Calculated properties

Co3Ni4Pt (P4/mmm, No. 123), (100) surface | DFT (r2SCAN) | surface energy γ 2.32 J/m^2
CrN9Ta17 (Cm, No. 8), (11-1) surface | DFT (r2SCAN) | surface energy γ 3.02 J/m^2
Gd2La6O11 (P-3m1, No. 164), (01-14) surface | DFT (r2SCAN) | surface energy γ 0.76 J/m^2
Ca2S4Sn (Cmmm, No. 65), (201) surface | r2SCAN+rVV10 | surface energy γ 0.47 J/m^2